First-principles data

BaRh (Pnma, #62) / r2SCAN / resistivity times mean free path along worst axis 295 ×10⁻¹⁶ Ω m²
Ca11(CN2)2N6 (P42/mnm) / r²SCAN shifted to the HSE06 gap / calculated onset above band gap 0.66 eV / onset of direct absorption at 10 per μm 3.10 eV / direct absorption at 589 nm 0.18 per μm / efficiency of an ideal solar cell 0.5 μm thick by direct absorption 13.7 %
La₂CoCuGe₄ (Amm2, #38) / r2SCAN / formation energy -0.67 eV per atom
Ca₃AgGa₃Si₂ (P-62m, #189) / r2SCAN / states at the Fermi level per eV per atom of its element (Ca 3d) 0.13 / states at the Fermi level per eV per atom of its element (Ag 4d) 0.049 / states at the Fermi level per eV per atom of its element (Ga 4s) 0.075 / states at the Fermi level per eV per atom of its element (Ga 4p) 0.15 / states at the Fermi level per eV per atom of its element (Si 3p) 0.15
AuRu(PO₄)₂ (P-1, #2) / r2SCAN / distance to the next valence band of its spin 0.12 eV
Sc₃CrPd₁₂ (P4/mmm, #123) / r2SCAN / states at the Fermi level 0.71 per eV per atom
YPd₂Au₈ (C2/m, #12) / r2SCAN / states at the Fermi level 0.37 per eV per atom
Sr₆YFe(BO₃)₆ (R-3, #148) / r²SCAN+U / mean Bader basin volume (Sr) 16.3 Å³ / mean Bader basin volume (Y) 12.3 Å³ / mean Bader basin volume (Fe) 7.6 Å³ / mean Bader basin volume (B) 1.5 Å³ / mean Bader basin volume (O) 14.9 Å³
Y6SiSe3S2 (C2/m) / r2SCAN / formation energy -1.98 eV per atom
TiAgB (P-3m1, #164) / r2SCAN / field gradient Vzz (Ti) 2.69 ×10²¹ V/m² / field gradient's asymmetry (Ti) 0.00 / quadrupole coupling size (Ti) 16.1 MHz / highest NQR line (Ti) 3.45 MHz / field gradient Vzz (Ag) 0.78 ×10²¹ V/m² / field gradient's asymmetry (Ag) 0.00
Cs₃HSe (Pmmn, #59) / r²SCAN+rVV10 shifted to the HSE06 gap / onset of direct absorption at 1 per μm 3.40 eV / calculated onset above band gap 0.03 eV / onset of direct absorption at 10 per μm 3.66 eV / direct absorption at 589 nm 0.00 per μm / efficiency of an ideal solar cell 0.5 μm thick by direct absorption 1.6 %
Na₂CoCuH₆ (P-3m1, #164) / r2SCAN / electron mass (in the ab plane) 0.85 m_e / electron mass (along c) 0.45 m_e
Ti₂Nb₄Si₃C₃ (C2/c, #15) / r2SCAN / calculated band gap 0.00 eV
Mg4ZnGa5 (P4/mmm) / r2SCAN / volume 18.2 Å³ per atom
sillenite Bi₂₅FeO₄₀ (P23, #195) / r²SCAN+U / density 9.12 g/cm³
Sr₄Sn₂Se₉ (Pbam, #55) / HSE06 / calculated least direct gap 1.58 eV / calculated band gap with spin-orbit coupling 1.54 eV / calculated least direct gap with spin-orbit coupling 1.54 eV
Ti₂NbGe₂ (P4/mbm, #127) / r2SCAN / volume 16.1 Å³ per atom
Ca2CuScO3Se (P4/nmm) / r2SCAN / mean Bader charge (Ca) 1.57 e / mean Bader charge (Cu) 0.34 e / mean Bader charge (Sc) 2.00 e / mean Bader charge (O) -1.46 e / mean Bader charge (Se) -1.10 e
GaZr6N4 (Cmcm) / r2SCAN / mean Bader charge (Ga) -1.78 e / mean Bader charge (Zr) 1.60 e / mean Bader charge (N) -1.96 e
NiCoP4O12 (C2/c) / r²SCAN+U / formation energy -2.22 eV per atom
NiIr₄Ga₃ (I4/mmm, #139) / r2SCAN / formation energy -0.34 eV per atom
Cu₆WSiS₈ (P6₃mc, #186) / r2SCAN / electrons per atom (filled shells, Cu 3d) 9.7 / band centre from the valence band top (filled shells, Cu 3d) -2.21 eV / electrons per atom (filled shells, W 5d) 4.9 / electrons per atom (filled shells, Si 3p) 2.2 / electrons per atom (filled shells, S 3p) 4.7 / band centre from the valence band top (filled shells, S 3p) -4.10 eV
Nb4VNi4P4 (I4/m) / r2SCAN / field gradient Vzz (P) 1.94 ×10²¹ V/m² / field gradient's asymmetry (P) 0.45
MoRhPd (I4mm, #107) / r2SCAN / shear modulus 102 GPa / Young's modulus 268 GPa / Poisson ratio 0.31 / density 11.5 g/cm³ / hydrostatic bulk modulus 235 GPa / universal anisotropy index 0.85